First-principles data

According to DFT (LDA), Pb2ZnO2I2 (C2/m) (on the lattice of Pb2CdO2I2) (remark: without LO-TO splitting) has a highest optical phonon frequency at Γ of 426 cm-1.